compound & case & method & remark & result \\
\hline
amorphous SiO2 surface at a coverage of 4.1 OH per nm² & Si atom (in H8NSi3; bonded to 2 H and N, and to O of the surface) of the adsorbed product of the step O-H* + SiH3(NSi2H6) → O-SiH2(NSi2H6)* + H2, coverage = 0.69/nm2 & PBEsol ΔSCF on r2SCAN+rVV10 geometries & not checked against measurements; one small patch, and a learned potential made the glass; the surface is metastable, as it has a lower form; the product may have lower forms & core-level Si 2p3/2 binding-energy shift (relative to Si bonded to 3 H and N in gaseous SiH3(NSi2H6)) 0.24 eV \\
amorphous multicomponent oxide with In, Ga and Zn cations in a mole ratio of 3:2:1 & O atom (bonded to 3 In; 3.03 Å from the defect) at an O vacancy holding one H (charge -1; as H on metal; the missing O was bonded to 2 In, 1 Ga and 1 Zn; nearest metals Ga at 2.1 Å, In at 2.1 Å, Zn at 2.4 Å, In at 2.5 Å and In at 3.6 Å) & r2SCAN & such values missed their lab check; a learned potential made the glass; metals trap two of the electrons, and in HSE06 such forms are almost never as stable as charge +1; includes a lasting rearrangement of the glass & quadrupole coupling C_Q of ¹⁷O 3.83 MHz; field-gradient asymmetry η 0.54 \\